Ga₂AgNaCl₈ [P3̄]
functional: r²SCAN+rVV10
electron DOS effective mass: 0.44 m0
conduction-band effective DOS at 300 K: 7.3e+18 cm^-3
energy separation to the next conduction band: 1.05 eV
hole effective mass: 6.4 m0
density-of-states mass md* for holes: 11 m0
300 K effective density of valence-band states NV: 8.9e+20 cm^-3

UO₂Br₂ [Pnma]
functional: r²SCAN
energy offset between the first and second valence bands: 0.00 eV

WTa [P4/nmm]
functional: r²SCAN
Fermi-level DOS projected onto Ta 5d orbitals (per eV per Ta atom): 0.57
Fermi-level DOS projected onto W 5d orbitals (per eV per W atom): 0.39

IrCoTiHf [F4̄3m]
functional: r²SCAN
absorption cross section per unit volume of a small sphere in water from 400 to 700 nm: 9.9 μm²/μm³
absorption cross section per unit volume of a small sphere in water from 700 to 1350 nm: 6.0 μm²/μm³